r2SCAN ΔSCF on r2SCAN+rVV10 geometries run on hydroxylated hexagonal La2O3(0001), with 10.0 OH per nm², Cl atom (in Cl3Ti; bonded to Ti) of the adsorbed product of the step O-H* + TiCl4 → O-TiCl3* + HCl, coverage 0.83 per nm² (remark: its lab check passed, but had no case like this; one of several forms of this termination; the surface is metastable, as it has a lower form; the product may have lower forms; a little less sure, as it converged slowly) finished: Cl 2p3/2 BE (vs. E_vac of the adsorbate-free surface, one-point calibration to experiment) = 201.61 eV
DFT-HSE06 run on cubic yttrium oxide, germanium–vacancy defect pair (Ge(Y)–V(O)), charge 0, spin 1/2, on the Y site with 6 O at a mean 2.28 Å, about C1 symmetry, nucleus: O with 1 Ge at 1.92 Å and 3 Y at 2.31 to 2.44 Å, 1.92 Å from the atom with the most spin (remark: this charge is never the stable one) finished: integrated p spin density inside the atomic PAW sphere = 0.026 electrons
r2SCAN with half a core hole run on low-density non-crystalline InGaZnO4 (mass density 5.24 g/cm³), O atom (neighbours Ga at 1.92 Å (which has 3 O), Zn at 1.93 Å (3 O), Zn at 1.94 Å (4 O), Zn at 2.08 Å (4 O); 2.83 Å from the defect) at an O vacancy (charge 0; the missing O was bonded to 2 Ga and 1 Zn; nearest metals Ga at 1.5 Å, Ga at 1.6 Å, Zn at 1.9 Å, Zn at 3.1 Å and Ga at 3.7 Å) (remark: such values missed their lab check; a learned potential made the glass) finished: O K-edge XAS onset shift vs. the same atom in the defect-free structure = -0.56 eV, shift in the center of gravity of the O K-edge absorption relative to the same atom without the defect = -0.27 eV
DFT-r2SCAN run on rhodium in Fm-3m, in compression along [110], other stresses relaxed (remark: past the first instability in r2SCAN) finished: d_min(Rh-Rh) at the first peak of stress, over neighbour pairs of the unstrained structure = 2.22 angstrom, largest Rh-Rh interatomic distance at the first peak in stress, among neighbors in the unstrained structure = 2.81 angstrom
DFT-HSE06 run on θ-alumina, aluminum-site hafnium, charge 0, spin 1/2, on the Al site with 6 O at a mean 1.93 Å, about Cs symmetry, nucleus: O with 3 Al at 1.78 to 1.84 Å, 3.15 Å from the atom with the most spin finished: integrated p spin density inside the atomic PAW sphere = 0.040 electrons
DFT-r2SCAN run on amorphous oxide with a metal composition of In:Ga:Zn = 1:3:2, O atom (bonded to 2 In and 1 Ga; 3.21 Å from the defect) at interstitial H (charge +1; as a hydroxyl; nearest metals Ga at 2.5 Å, Ga at 2.5 Å, Ga at 3.3 Å, Zn at 3.4 Å and Ga at 3.5 Å) (remark: not checked against measurements; a learned potential made the glass; without the cell's charged background, about 0.2 eV higher per unit of positive charge; with the core hole its sign may differ) finished: O 1s binding energy shift in the initial-state approximation, relative to the O mean in the pristine film = 0.09 eV, initial-state contribution to the O 1s binding energy shift, referenced to the same atom with no defect present = 0.02 eV
HSE06-D3(BJ)//r2SCAN+rVV10 run on a-Si3N4 (NH2 areal density = 4.3 nm⁻², NH areal density = 4.3 nm⁻²), etch step (*N)2SiF2 + HF(g) + H2O(g) → (*N)SiF3 + *NH + H2O(g) (HF breaking the Si-N back bond, with H2O as the proton's relay; once the site has reacted with 1 HF), at the Si that starts bonded to F at 1.59, F at 1.60, N at 1.71 and N at 1.73 Å, whose 1.71 Å bond breaks, 1.16 nm² cell (remark: not checked against measurements; one patch of a glass that a learned potential made; one site of one small amorphous model; the surface is metastable, as it has a lower form) finished: E(separated products) − E(separated reactants) at the best site found = -1.39 eV
r2SCAN-D4/SMD//B3LYP-D4 run on HCl-mediated Ge–O bond scission in the SiGe model cluster Ge(SiH3)3-OH in water, 3 further explicit waters, etchant at 1 mol/L, its parts already together, associative path (remark: this method missed its lab check; the change with temperature is unreliable) finished: log10 of the per-bond transition state theory rate in s⁻¹ at 80 °C with 1 M preformed etchant complex = 6.7
DFT-r2SCAN run on ruthenium in P6_3/mmc, defect pair of aluminum and off-center chlorine, each replacing one ruthenium atom,, 96-site supercell (remark: this method missed its lab check on indium's pairs in Cu and Ag; may include binding to the vacancy beside Cl; the interaction reaches far, so further shells and periodic images may matter) finished: binding energy of the lowest-energy configuration found (positive = attractive) = 0.226 eV
DFT-HSE06 run on an O vacancy near the interface of amorphous Al2O3 on bixbyite In2O3(001), 4.1 Å into the amorphous Al2O3 from interface 2, at a site bonded to 3 Al (remark: one site in one model; one charge is only metastable; a nearby site is lower; a lower state of another sort isn't counted; not converged with the cell's size; a lower structure may be missing; this method missed its lab check) finished: ε(+2/0) − E_VBM, a-Al2O3 = 4.01 eV, conduction band minimum of amorphous Al2O3 minus the (+2/0) charge transition level = 1.43 eV
DFT-r2SCAN run on VN in P-6m2, Au migration by the vacancy mechanism, on V's site, paired with a vacancy of V (remark: a structure wasn't relaxed in its final electronic state) finished: q_Bader(Au) at the transition state = 0.33 e, magnetic moment of Au at the transition state = 0.01 μB, V_rel (saddle point) = 8.4 Å3, shortest Au-N interatomic distance at the saddle point = 2.18 angstrom, shortest Au-V interatomic distance at the saddle point = 2.63 angstrom
PBE0-D3(BJ)//ωB97X-D3(BJ) run on product complex (PC) for the ligand exchange MoOCl4(g) + In(CH3)3(g) → MoO(CH3)Cl3(g) + In(CH3)2Cl(g), singlet (remark: not checked against measurements) finished: enthalpy relative to the separated reactants at 298 K = -143.8 kJ mol⁻¹
HSE06-D3(BJ)//r2SCAN+rVV10 with a ωB97M-V cluster correction run on (100) face of germanium in the 2×1 reconstruction, with each dimer passivated by one OH and one H and OH confined to one side of the row, etch step (*Ge)2(*GeH)Ge(OH) + HBr(g) → (*Ge)2GeBr(OH) + *GeH2 (HBr breaking the Ge-Ge dimer bond), at the Ge that starts bonded to O at 1.80, Ge at 2.44, Ge at 2.45 and Ge at 2.51 Å, whose 2.51 Å bond breaks, 1.28 nm² cell (remark: not checked against measurements) finished: reaction energy from separated reactants to product = -0.87 eV
harmonic transition-state theory on r2SCAN+rVV10//rev-vdW-DF2 run on the reaction (CH3)2NNH2* → CH3N(CH2)NH2* + H* on Ir(111) precovered with 1.9 (Cp) per nm², 1.61 nm² cell (remark: the same calculation in rev-vdW-DF2 missed its lab check on clean surfaces' barriers; the layer has a lower arrangement that the search missed; any barrier to entering the layer is left out; may be too fast, as any rise to the separated fragments isn't counted) finished: common logarithm of the reaction probability per surface collision from the gas phase at 300 °C, layer blocking not included = 0.0
DFT-r2SCAN run on amorphous oxide with a metal composition of In:Ga:Zn = 1:2:1, Ga atom (bonded to 4 O; 2.95 Å from the defect) at an O vacancy holding two H (charge +2; as one H on metal and a hydroxyl; the missing O was bonded to 2 Ga and 1 Zn; nearest metals Ga at 1.6 Å, Zn at 2.7 Å, Ga at 2.8 Å, Ga at 2.8 Å and Ga at 3.1 Å) (remark: such values missed their lab check; a learned potential made the glass) finished: gallium-71 quadrupolar coupling C_Q = 11.3 MHz, asymmetry parameter η of the electric field gradient tensor = 0.50
PBEsol ΔSCF on r2SCAN+rVV10 geometries run on pristine (010) facet of β-phase Ga2O3, F atom (in F4Mo; bonded to Mo, and to Ga of the surface; F-Mo 1.99 Å, F-surface Ga 1.94 Å) of reacted MoF6 (split into F4Mo (on Ga and O) and 2 × F (on Ga)), coverage 0.73 per nm² (remark: its lab check passed, but had no case like this; the surface is metastable, as it has a lower form; other products may be lower; less sure, as electrons probably drifted into a level that the hole pulls down) finished: F 1s BE (vs. E_vac of the adsorbate-free surface, one-point calibration to experiment) = 691.64 eV
ωB97X-D3(BJ) run on the gas-phase protolysis Sc(NH2)Cl2 + NH3 → Sc(NH2)2Cl + HCl finished: reaction entropy change ΔS at 298 K and a pressure of 1 bar = -0.4 J/(mol K), reaction zero-point energy change ΔE_ZPE = -11.8 kJ mol⁻¹
r2SCAN+rVV10 run on wurtzite GaN with Zn on 16.7% of the cation sites and Hf on 16.7% of the cation sites, (0001) film at -2% biaxial strain, one quasi-random Ga32Zn8Hf8N48 cell, uniform polarization reversal through the layered hexagonal structure (remark: this method missed its lab check; real films switch at far lower fields) finished: intrinsic E_c from the steepest slope of the path (forward) = 38.4 MV/cm, intrinsic E_c from the steepest slope of the path (backward) = 37.8 MV/cm
DFT (LDA) run on polar orthorhombic ZrO2 (space group 29) with cation-site Nd at 6.25% and compensating O vacancies on 1.56% of the O sublattice, clamped to the polar phase's (111) plane at 0% biaxial strain, in its own lowest orientation, one quasi-random Zr30Nd2O63 cell (remark: not checked against measurements) finished: energy referenced to the polar Pca21 film = 0.0 meV per formula unit
DFT-r2SCAN run on amorphous In-Ga-Zn oxide (In:Ga:Zn = 4:1:1), O atom (bonded to 3 In and 1 Ga; to 4 In and 1 Ga without the defect; 2.55 Å from the defect) at an O vacancy holding two H (charge +2; as one H on metal and a hydroxyl; the missing O was bonded to 3 In; nearest metals In at 2.1 Å, In at 2.1 Å, In at 2.2 Å, In at 3.0 Å and In at 3.5 Å) (remark: not checked against measurements; a learned potential made the glass; the structure isn't a minimum in HSE06; without the cell's charged background, about 0.2 eV higher per unit of positive charge; with the core hole its sign may differ) finished: O 1s binding energy shift in the initial-state approximation, relative to the O mean in the pristine film = 0.80 eV, initial-state contribution to the O 1s binding energy shift, referenced to the same atom with no defect present = 0.34 eV
G0W0@ωB97X-D3(BJ)//ωB97X-D3(BJ) run on gaseous Cr(C6H6)(CO)3, name: (benzene)tricarbonylchromium (remark: not checked against measurements) finished: binding energy of occupied level 1, counted from the highest, with levels of like energy grouped = 7.2 eV, binding energy of occupied level 2, counted from the highest, with levels of like energy grouped = 7.2 eV, binding energy of occupied level 3, counted from the highest, with levels of like energy grouped = 10.9 eV, binding energy of occupied level 4, counted from the highest, with levels of like energy grouped = 13.1 eV, binding energy of occupied level 5, counted from the highest, with levels of like energy grouped = 13.3 eV, binding energy of occupied level 6, counted from the highest, with levels of like energy grouped = 14.6 eV
ωB97M-V//r2SCAN+rVV10 run on β-phase ZrF4(100), ligand transfer F* + Al(CH3)2(OCH3) → OCH3* + AlF(CH3)2, which hands OCH3 to a top Zr atom (originally bonded to 6 F), 1.54 nm² cell (remark: not checked against measurements) finished: adsorption energy of the reactant in the initial state, negative when bound = -2.43 eV, E_rxn, isolated reactants to isolated products = -0.65 eV, ΔE from separated reactants to adsorbed products, prior to desorption = -2.49 eV, product desorption energy = 1.84 eV
DFT-r2SCAN run on amorphous indium gallium oxide with an atomic In:Ga ratio of 2:1, O atom (bonded to 2 In and 1 Ga; 3.16 Å from the defect) at an O vacancy (charge 0; the missing O was bonded to 1 In and 2 Ga; nearest metals Ga at 1.7 Å, Ga at 2.0 Å, In at 2.4 Å, In at 2.9 Å and Ga at 3.7 Å) (remark: such values missed their lab check; a learned potential made the glass; it may ionize in a larger cell) finished: nuclear quadrupole coupling constant C_Q of ¹⁷O = 3.92 MHz, asymmetry parameter η of the electric field gradient tensor = 0.56
DFT-HSE06 run on monoclinic ZrO2 in P21/c, Ga on Zr's site next to Sc on Zr's site, charge -1, spin 1/2, about C1 symmetry, nucleus: O with 1 Ga at 1.92 Å and 2 Zr at 2.03 to 2.15 Å, 2.73 Å from the atom with the most spin (remark: this charge is never the stable one) finished: ¹⁷O isotropic hyperfine coupling constant = -3.60 MHz, axial component of the ¹⁷O hyperfine tensor, (A∥ − A_iso)/2 = -3.48 MHz, nuclear quadrupole coupling constant of ¹⁷O = -2.31 MHz, η_Q = 0.21, atomic spin population (Voronoi partitioning) = 0.017 electrons, net s-electron spin within the atom's projector augmented-wave sphere = 0.001 electrons